Computed values

[PBE] tetragonal PtAg [No. 123]: calculated VBM–CBM gap = 0.00 eV
[PBE] B19 WIr: calculated VBM–CBM gap = 0.00 eV
[HSE06@PBE] tetragonal zirconium(IV) oxide [No. 137]: calculated VBM–CBM gap = 6.09 eV; vs observed: band gap 5.8 eV (tetragonal)
[revPBE] zinc-blende InP [F-43m], -1.5% uniaxial strain along [001]: calculated VBM–CBM gap = 0.36 eV; vs observed: unstrained InP (F-43m): band gap 1.3 eV (300 K)